First-principles data

yttrium pyrogermanate (C2/m, monoclinic) was studied in r2SCAN meta-GGA, where its calculated band gap equals 4.77 eV.
The (103) surface of La2Pd5Cu5 (Pmmm) was studied in r2SCAN meta-GGA, where its surface energy equals 1.50 J/m2.
Within HSE06 hybrid DFT, PtIn₆Ga₂O₈ (Fm-3m, cubic) is found to have a calculated least direct gap of 1.63 eV and a calculated band gap with spin-orbit coupling of 1.47 eV.
CaIn₂I₈ (C2/m, monoclinic) was studied in HSE06 hybrid DFT, where its calculated least direct gap equals 2.65 eV.
BaHg₁₂Cd₁₁O₂₄ (C2/m, monoclinic) (NM calculation) was studied in r2SCANh, where its density equals 8.77 g/cm³.
Within r2SCAN meta-GGA, HfTi₂O₆ (C2/m, monoclinic) is found to have a calculated least direct gap of 3.64 eV.
Ru₂Ge (Pnma, orthorhombic) was studied in r2SCAN meta-GGA, where its formation energy equals -0.08 eV/atom.
Within r2SCAN meta-GGA, NbPd₆Zn (001) (P4/mmm, tetragonal) is found to have an adsorption energy of whole H2S in r2SCAN of -0.65 eV.